Computed values

* rearranged form of amorphous SiO2 with F, one impact of a neutral 5 eV H atom, incident along the normal, on a line that passes 0.56 Å from F 1.4 Å below the top and 0.92 Å from Si 2.3 Å below the top, slab at 0 K: r2SCAN molecular dynamics (remark: one trajectory, not a mean; a learned potential made the glass) greatest depth of the H (below the host's highest atom, negative above it) 0.88 Å, closest approach of the projectile to any F atom 0.93 Å, closest approach of the projectile to any O atom 2.02 Å, closest approach of the projectile to any Si atom 1.67 Å, greatest recoil energy of any of the slab's O atoms 0.08 eV, greatest recoil energy of any of the slab's Si atoms 0.16 eV